Calculations on trigonal SnO$_2$ (P3$_1$21, No. 152) with PBEsol yield a calculated band gap of 1.7 eV. When SnO2 (P42/mnm) is measured, the band gap is 3.47 eV (298 K).